Computed values

pristine hexagonal La₂O₃(0001), F atom (bonded to 3 La of the surface) of reacted F2 (split into 2 × F (on La)), adsorption density 0.83 nm⁻² by r2SCAN+rVV10 (remark: other products may be lower) => distance from F to the nearest surface La atom 2.39 Å, largest F(adsorbate)–La(surface) bond distance 2.79 Å, vertical offset Δz from the highest non-H atom of the pre-adsorption surface 0.7 Å